First-principles data

Calculations on the junction between Al$_{0.625}$Ga$_{0.375}$N and GaN, strained to Al$_{0.625}$Ga$_{0.375}$N (10$\bar{1}$0) with HSE06+SOC yield a conduction band offset E$_{c}$(GaN) − E$_{c}$(Al$_{0.625}$Ga$_{0.375}$N) of -0.667 eV, a calculated E$_{g}$(Al$_{0.625}$Ga$_{0.375}$N) of 4.62 eV and a calculated E$_{g}$(GaN) of 3.40 eV.